Compound	Space group	Case	Theory	Remark	Result
In$_2$Pd	-	film with its surfaces parallel to the (010) planes, ~7 Å thick ({100} of the parent tetragonal lattice), outermost In replaced by Au	r²SCAN	-	work function 4.83 eV
ScP	P6$_3$/mmc, #194	(11$\bar{2}$0) face, 3.7 Å slab	r²SCAN	-	ionization potential 5.51 eV
InGaSSe	R3m	-	PBE+D3(BJ)	-	hole mass (harmonic mean over directions) 0.229 m_e; shear modulus (Hill average) 18.43 GPa; Young's modulus (Hill average) 46.02 GPa; elastic constant C11 83.48 GPa; elastic constant C12 24.04 GPa
rock-salt RbF	-	(001) face, 16.8 Å slab	GGA-PBEsol	-	electron affinity 0.72 eV
gupeiite (Fe$_3$Si)	-	(110) face, 3.9 Å slab	GGA-PBEsol	-	work function 4.85 eV
15R-ZnS	R3m, #160	Bi at the S position (site 4 of 5), site fraction 1/20	r²SCAN+rVV10	doubtful: it includes the strain energy of another functional's geometry	substitution energy 4.07 eV
B$_2$PN	P$\bar{4}$m2, #115	O at the P position, site fraction 1/8	MACE-MPA-0 (machine-learned potential)	doubtful: it relaxed to a cell whose proportions differ from the given one's by over 8%	substitution energy -3.18 eV
Pb2SnSeTe2	P-3m1	(10-10) surface, 11.8 Å film	r²SCAN+rVV10	-	electron affinity 4.00 eV
Sc3Al2N5	Immm	(001) surface, 15.2 Å film	SCAN	doubtful: it includes the strain energy of another functional's geometry	surface energy 2.82 J/m²
Sc2PBr3	P4/mmm	-	LDA	-	elastic constant C33 197.8 GPa; elastic constant C44 19.92 GPa
ZrTiSi4	Amm2	-	GGA-PBEsol	-	density of states within about 0.2 eV of the Fermi level 0.232 states/eV per atom
Na$_3$BN$_2$	P2$_1$/c, #14	neutral B self-interstitial, 24-site supercell	PBE+D3(BJ)	-	net spin moment of the cell 1 μB; largest spin moment on one atom 0.099 μB